DFT results

Crystal; Method; Remark; Theoretical band gap including tail states [eV]
amorphous In2O3; DFT (r2SCAN); "a learned potential made the glass; this method's gaps are too narrow, to judge by measurements; larger cells give narrower gaps"; 1.04
amorphous indium gallium zinc oxide with In:Ga:Zn = 10:1:1; hybrid DFT (HSE06); "a learned potential made the glass; this method's gaps are too narrow, to judge by measurements; larger cells give narrower gaps"; 2.05
amorphous SiOCN with 11% H; r²SCAN on r²SCAN+rVV10 cells; the glass is a bond-switching model; 4.75
amorphous indium gallium tin oxide with In:Ga:Sn = 1:1:1; DD-RSH-CAM (Thomas-Fermi range); "a learned potential made the glass; not checked against measurements; this method's gaps are too wide, to judge by measurements on In-Ga-Zn oxides; larger cells give narrower gaps"; 4.10
hydrogenated amorphous silicon carbide (SiC:H) with 42% H; DD-PBE0 on r²SCAN+rVV10 cells; the glass is a bond-switching model; 4.37
amorphous In-Ga oxide (In:Ga = 2:1); hybrid DFT (HSE06); "a learned potential made the glass; this method's gaps are too narrow, to judge by measurements; larger cells give narrower gaps"; 2.44
amorphous indium tin zinc oxide with In:Sn:Zn = 4:1:1; hybrid DFT (HSE06); "a learned potential made the glass; not checked against measurements; this method's gaps are too narrow, to judge by measurements on In-Ga-Zn oxides; larger cells give narrower gaps"; 1.97
AlN (amorphous); HSE06 on r²SCAN+rVV10 cells; a learned potential made the glass; 3.54
fluorosilicate glass (SiOF) with 7% F; HSE06 on r²SCAN+rVV10 cells; the glass is a bond-switching model; 7.68
amorphous InGaZnO4 of low density (4.75 g/cm³); hybrid DFT (HSE06); "a learned potential made the glass; this method's gaps are too narrow, to judge by measurements; larger cells give narrower gaps"; 2.61
amorphous indium aluminum zinc oxide with In:Al:Zn = 3:1:2; DD-RSH-CAM (Thomas-Fermi range); "a learned potential made the glass; not checked against measurements; this method's gaps are too wide, to judge by measurements on In-Ga-Zn oxides; larger cells give narrower gaps"; 4.16
Hf2Si2O5N2 (amorphous); DD-PBE0 on r²SCAN+rVV10 cells; a learned potential made the glass; 5.30
La2Si2O7 (amorphous); DD-PBE0 on r²SCAN+rVV10 cells; a learned potential made the glass; 7.32
non-crystalline Ga-Zn oxide with Ga and Zn in a 1:2 molar ratio; hybrid DFT (HSE06); "a learned potential made the glass; this method's gaps are too narrow, to judge by measurements; larger cells give narrower gaps"; 2.76
Sc2O3 (amorphous); DD-PBE0 on r²SCAN+rVV10 cells; a learned potential made the glass; 6.14
LaAlO3 (amorphous); r²SCAN+rVV10; a learned potential made the glass; 4.06